HISS gives europium hydride bromide (P4/nmm, #129) a largest on-site spin moment of 6.829 μ_B.